Calculated properties

| Compound | Symmetry | Functional | Result |
|---|---|---|---|
| HgMoO₄ | C2/c, no. 15 | HSE06 | theoretical energy gap 3.44 eV |
| Ag5BiS4 | Cmc21 | r2SCAN+D4 | volumetric mass density 6.99 g/cc; decomposition energy (negative if stable) 17 meV per atom |